Calculated properties

We ran transition-state theory on optB88-vdW//r²SCAN+rVV10 on the reaction Hf(OiPr)4 → Hf(OiPr)3* + OiPr* (Hf(OiPr)4 = tetraisopropoxohafnium) on clean copper (111) surface (in-plane cell area 1.48 nm², pressure of the gas 10 Pa) (remark: r2SCAN+rVV10 missed its lab check on sticking probabilities) and found that its log10 of the rate constant of the reaction from the adsorbed state in s⁻¹ (250 °C) is 6.2. When a bilayer of WSSe (S-W-Se from the bottom) on WSSe (Se-W-S from the bottom) in AbA BaB stacking (sites lettered from the bottom, anions in capitals) is calculated with rev-vdW-DF2 with spin-orbit coupling (remark: not checked against measurements), the valence band maximum relative to the vacuum above (at Γ) is -4.765 eV, the share of the valence band maximum on layer 1 from the bottom is 50 %, the share of the valence band maximum on layer 2 from the bottom is 50 %, the conduction band minimum relative to the vacuum above (at 0.52 of the way from Γ to K) is -3.710 eV, the share of the conduction band minimum on layer 1 from the bottom is 50 % and the share of the conduction band minimum on layer 2 from the bottom is 50 %. We ran PBEsol on an interstitial arsenic atom (As_i) in beta-gallium(III) oxide (in the lowest-lying minimum on its diffusion path) (remark: a rival form or path lies close; not checked against measurements) and found that its lowest principal value of the elastic dipole (positive if it expands the crystal) (charge +3, Fermi level at the valence band top) is 19.7 eV, its middle principal value of the elastic dipole (positive if it expands the crystal) (charge +3, Fermi level at the valence band top) is 21.4 eV and its highest principal value of the elastic dipole (positive if it expands the crystal) (charge +3, Fermi level at the valence band top) is 23.0 eV. When an In atom (bonded to 6 O; 2.60 Å from the defect) at interstitial H (charge +1; as a hydroxyl; nearest metals Ga at 2.5 Å, Ga at 2.6 Å, In at 2.6 Å, In at 2.7 Å and In at 2.7 Å) in a-InGaZnO4 (cooling rate 3 K/ps) is calculated with LAK on r²SCAN geometries (remark: such values missed their lab check, which had only other elements; a learned potential made the glass), the quadrupole coupling C_Q of ¹¹⁵In is -381 MHz. When Cr on Ga's site in wurtzite GaN in P63mc (charge 0, spin 3/2, about C1 symmetry) is calculated with r²SCAN on HSE06 geometries, the net spin on all the Cr atoms is 2.75 electrons, the net spin on all the Ga atoms is 0.12 electrons and the net spin on all the N atoms is 0.13 electrons. We ran r²SCAN-D4//PBE0-D3(BJ) on the gas-phase reaction WO(NEtMe)4 → WO(NEtMe)3 + NEtMe (remark: not checked against measurements) and found that its bond dissociation enthalpy at 298 K is 237.0 kJ/mol. When tungsten on the gallium site near the interface of a-Al2O3 on a-InGa3Zn2O8 (within non-crystalline InGa3Zn2O8, 0.6 Å from interface no. 1) is calculated with r2SCAN (remark: one site in one model; one charge is only metastable; the glass itself may hold the carrier; includes a wider rearrangement of the stack; the same calculation in HSE06 missed its lab check), the transition level above valence band of amorphous InGa3Zn2O8 (+3/+2) is 2.66 eV, the transition level above valence band of amorphous InGa3Zn2O8 (+3/+1) is 2.42 eV and the transition level above valence band of amorphous InGa3Zn2O8 (+2/+1) is 2.17 eV. We ran r²SCAN with HSE06 band edges on zinc at the titanium position (Zn_Ti) in cubic STO in Pm-3m (using elemental reference phases for the atomic chemical potentials) (remark: not checked against measurements) and found that its formation energy with Fermi level in mid gap is 7.09 eV and its most stable charge with Fermi level in mid gap is -2 e. We ran harmonic transition-state theory on rev-vdW-DF2 on the reaction SiHBr* → SiBr* + H* on Si-terminated tetragonal WSi2(112) (remark: this method missed its lab check on barriers; the barrier may be too low, as DFT didn't follow the whole path) and found that its log10 of the backward rate constant in s⁻¹ (300 °C, per site at unit coverages) is 6.6. When an added O atom (bonded to 6 Ti at 2.02 to 2.11 Å; 2.1 Å into the electrode from the electrode's outer plane) at O on C's site (2.1 Å into the electrode from the electrode's outer plane) in a stack of monoclinic HfO2(001) between Ti3AlC(001) electrodes is calculated with PBEsol ΔSCF on r²SCAN geometries (remark: atoms' shifts narrowly missed their lab check; one small model of the interface; the stack's own moments are left out), the core-level O 1s binding energy (from the Fermi level, calibrated to one measured line) is 532.61 eV. When a surface Si atom (bonded to H and 3 Si; 0.3 Å below the adsorbate-free surface's top heavy atom) beside reacted H2S (split into SH (on Si) and H (on Si)) on clean Si(100)-p(2×2) surface with asymmetric dimers (surface concentration Γ = 0.85 nm⁻²) is calculated with PBEsol ΔSCF on r²SCAN+rVV10 geometries (remark: its lab check passed, but had no case like this; other products may be lower), the core-level Si 2p3/2 binding energy (from the vacuum level of the adsorbate-free surface, calibrated to one measured line) is 104.63 eV and the core-level Si 2p3/2 binding-energy shift (relative to the substrate's own line) is 0.29 eV. We ran ωB97M-V//r²SCAN+rVV10 on the reaction O-Hf(NMe2)3* + O → O-Hf(NMe2)2(NMeCH2)* + OH (hydrogen abstraction by a radical; following O-H* + Hf(NMe2)4 → O-Hf(NMe2)3* + HNMe2; the grafted Hf is bonded to two O of the surface) on hydroxylated monoclinic HfO2(-111) with 2.3 terminal and 2.3 bridging OH/nm² (A = 1.31 nm² per surface cell) (remark: not checked against measurements) and found that its reaction energy (from the separated reactants to the separated products) is -0.54 eV and its reaction energy (from the separated reactants to the separated products, at the best site found) is -0.68 eV. We ran r²SCAN+rVV10//rev-vdW-DF2 on the CHC adlayer on the Si-terminated ZrSi2(021) surface (c < a < b) (in-plane cell area 0.92 nm²) (remark: not checked against measurements; the surface itself rearranges; lies above a mixture of thinner and denser layers in rev-vdW-DF2) and found that its mean formation energy per adsorbate (7.6 per nm², against CH4(g) and H2(g)) is 3.43 eV, its mean formation energy per adsorbate (8.7 per nm², against CH4(g) and H2(g)) is 3.53 eV and its mean formation energy per adsorbate (10.9 per nm², against CH4(g) and H2(g)) is 3.71 eV. We ran rev-vdW-DF2 on HNMe2 adsorbed on bare NiSi(010), in the setting Pnma, whose b is the shortest axis (coverage 0.89 per nm², intact) (remark: may include a relaxation of the slab itself; the thin slab distorts; the surface is metastable, as it has a lower form) and found that its shortest bond from adsorbate N to surface Si is 1.98 Å. When HCO* → CH* + O* on Rh(111) precovered with 4.0 C/nm² (in-plane cell area 1.01 nm²) is calculated with RPBE//rev-vdW-DF2 (remark: not checked against measurements), the reaction energy (each species adsorbed separately) is 0.07 eV. We ran optB88-vdW//rev-vdW-DF2 on dissociation of adsorbed NO into N* and O* on Ir(111) at an O precoverage of 9.7 nm⁻² (in-plane cell area 1.03 nm²) (remark: the same calculation in rev-vdW-DF2 missed its lab check on clean surfaces' barriers; the layer rearranges into a higher form than its reference, and a lower one may exist; the barrier may be too high, as the path starts above the reactants' lowest state; the search may have missed a lower arrangement of the layer) and found that its activation barrier from the adsorbed reactant is 2.25 eV and its reverse activation barrier from the separately adsorbed products is 1.26 eV. We ran r2SCAN on Sn on Ti's site in TiAl3 in I4/mmm (rich limits set by the pure elements or spontaneous vacancies, ignoring other compounds) (remark: not checked against measurements) and found that its solution energy (Ti-rich, Sn from bulk Sn) is 3.43 eV and its solution energy (Al-rich, Sn from bulk Sn) is 1.70 eV. When CH4 on Si-CH3-terminated α-cristobalite SiO2(101) (4.9 Si-CH3 per nm²) (adsorbed as the whole molecule, 0.61 per square nanometre) is calculated with r²SCAN+rVV10, the net Bader charge on the adsorbate is 0.00 e and the vacuum level shift on adsorption is 0.00 eV. When the dissociation of adsorbed hfac into CF2C(O)CHC(CF3)O* and F* on Ru(0001) (hfac: hexafluoroacetylacetonate) is calculated with harmonic transition-state theory on rev-vdW-DF2 (remark: this method missed its lab check on barriers), the log10 of the forward rate constant in s⁻¹ (200 °C) is 6.2, the log10 of the forward rate constant in s⁻¹ (300 °C) is 7.4, the log10 of the forward rate constant in s⁻¹ (400 °C) is 8.3 and the log10 of the backward rate constant in s⁻¹ (300 °C, per site at unit coverages) is 2.2. We ran rev-vdW-DF2 on BHF2(a) → BF2(a) + H(a) on the W(110) facet (remark: not checked against measurements) and found that its reaction energy (each species adsorbed separately) is 0.00 eV. When an O atom (neighbours Zn at 1.86 Å (which has 3 O), In at 2.19 Å (5 O), In at 2.28 Å (5 O), In at 2.47 Å (6 O); 3.86 Å from the defect) at an O vacancy (charge 0; the missing O was bonded to 3 In and 1 Ga; nearest metals In at 1.5 Å, In at 1.9 Å, Ga at 2.4 Å, In at 2.8 Å and Zn at 3.2 Å) in In-Ga-Zn oxide (amorphous, 2:1:1 metal atomic ratio) is calculated with r²SCAN ΔSCF (remark: not checked against measurements; a learned potential made the glass; includes a lasting rearrangement of the glass), the core-level O 1s binding-energy shift (relative to its element's mean in the defect-free film) is 0.32 eV. We ran HSE06 on the hydrogen–oxygen complex (H_i–O_N) in wurtzite aluminum nitride (lowest-energy configuration for each charge state) (remark: the pair may not be bound; not checked against measurements) and found that its transition level above the valence band top at a hydrostatic volume change of -1.5% (+2/0) is 2.396 eV, its transition level above the valence band top at a hydrostatic volume change of +1.5% (+2/0) is 2.450 eV, its transition level above the valence band top at -2% biaxial strain in the (001) plane (+2/0) is 2.483 eV, its transition level above the valence band top at +2% biaxial strain in the (001) plane (+2/0) is 2.336 eV, its transition level above the valence band top at -1% strain under uniaxial stress along [100] in the most favourable orientation (+2/0) is 2.442 eV and its transition level above the valence band top at +1% strain under uniaxial stress along [100] in the most favourable orientation (+2/0) is 2.410 eV. We ran r²SCAN+rVV10 on a free-standing (101) slab of tetragonal (P42/nmc) ZrO2 with 5 cation layers (Miller indices refer to a 3.6 × 3.6 × 5.2 Å cell, 4 O per 45 Å² cell on each surface replaced by 2 F each) (remark: not checked against measurements; it may have no barrier to the lower form; only metastable) and found that its mean bond length in cation layer 1 (counted from the surface, mean of both faces) is 2.135 Å, its mean bond length in cation layer 2 (counted from the surface, mean of both faces) is 2.125 Å and its mean bond length in cation layer 3 (counted from the surface, mean of both faces) is 2.143 Å. When the MoO2(CH3)Br* fragmentation step giving MoO2Br* + CH3* on an Mo(111) slab is calculated with rev-vdW-DF2, the Mo-C distance in the transition state (breaking bond) is 2.83 Å, the magnitude of the transition state's imaginary frequency (rigid slab) is 152 cm-1, the net Bader charge on the adsorbate in the transition state is -2.21 e and the zero-point correction to the forward barrier is -0.01 eV. We ran transition-state theory on optB88-vdW//r²SCAN+rVV10 (no better than guessing on published processes) on the initial uptake of (cyclopentadienyl)tris(dimethylamido)hafnium after the inhibitor hexanethiol (100 Pa; a full layer wherever it stays) on clean Cu(111) compared with amorphous SiO2 with an OH density of 4.1 nm⁻² (precursor gas at 10 Pa) (remark: r2SCAN+rVV10 missed its lab check on sticking probabilities; first steps on ideal surfaces, not a film's selectivity; one patch of a glass that a learned potential made; the limits are for a further step that takes 1 s or no time; the slab has a lower form; this approach missed its lab check on selectivity; uptake on Cu(111) is rough) and found that its lower limit of log10 of the uptake rate on Cu(111) over that on SiO2 (150 °C) is -47.4, its lower limit of log10 of the uptake rate on Cu(111) over that on SiO2 (250 °C) is -40.1, its upper limit of log10 of the uptake rate on Cu(111) over that on SiO2 (150 °C) is -35.8 and its upper limit of log10 of the uptake rate on Cu(111) over that on SiO2 (250 °C) is -30.2. We ran PBEsol on beryllium on a lattice site (Be_Ge) in diamond-cubic germanium (charge state -2) (remark: from a small supercell, whose images affect the defect strongly; the host's gap nearly or wholly closes in this functional) and found that its on-site force constant of Be (in any direction) is 8.5 eV/Å². We ran r²SCAN + a Boltzmann size-effect model on Pt2CuIn in P4/mmm ((101) top surface, current in that plane and perpendicular to [010], single crystal with fully diffuse surfaces) (remark: not checked against measurements; its bulk resistivity comes from a calculation that missed its lab check) and found that its square-wire resistivity at 295 K (5 nm wide) is 37.8 μΩ cm, its square-wire resistivity at 295 K (10 nm wide) is 22.4 μΩ cm and its square-wire resistivity at 295 K (20 nm wide) is 14.6 μΩ cm. We ran B2GP-PLYP-D3(BJ)//ωB97X-D3(BJ) on gaseous C3F3 (name: trifluoropropargyl radical) (remark: not checked against measurements) and found that its vertical ionization energy is 9.03 eV and its vertical electron affinity is 1.14 eV. When benzotriazole adsorbed on amorphous Al2O3 with 7.2 OH per nm² (1.11 nm² cell) is calculated with rev-vdW-DF2//r²SCAN+rVV10 (remark: not checked against measurements; includes a surface proton's move; one patch of a glass that a learned potential made; the slab has a lower form), the molecular adsorption energy (negative if bound) is -1.42 eV. When an O atom (bonded to 2 In and 1 Ga; 2.92 Å from the defect) at an O vacancy (charge 0; the missing O was bonded to 2 In and 1 Ga; nearest metals In at 1.7 Å, In at 1.7 Å, Ga at 2.6 Å, Ga at 3.1 Å and Ga at 3.3 Å) in amorphous InGaO_x (In/Ga = 2/1) is calculated with r2SCAN (remark: such values missed their lab check; a learned potential made the glass; it may ionize in a larger cell), the quadrupole coupling C_Q of ¹⁷O is 5.20 MHz and the field-gradient asymmetry η is 0.21. When gaseous TiCpBr⁻ (quartet, anion of: bromo(cyclopentadienyl)titanium) is calculated with r²SCAN-D4//ωB97X-D3(BJ) (remark: the doublet is spin-contaminated, so the true gap may differ much; a ground state's spin is unsure), the electronic energy of the doublet relative to the quartet is 0.33 eV. We ran r²SCAN ΔSCF on an added O atom (bonded to 4 Ta at 2.02 to 2.05 Å; 3.3 Å into the electrode from the electrode's outer plane) at interstitial O (3.3 Å into the electrode from the electrode's outer plane) in a stack of TaN(001)–amorphous Al2O3–TaN(001) junction with O added at an areal density of 4.8 nm⁻² (remark: atoms' shifts narrowly missed their lab check; one small model of the interface; the stack has a lower, rebuilt form; includes a wider rearrangement of the stack) and found that its core-level O 1s binding energy (from the Fermi level, calibrated to one measured line) is 531.26 eV.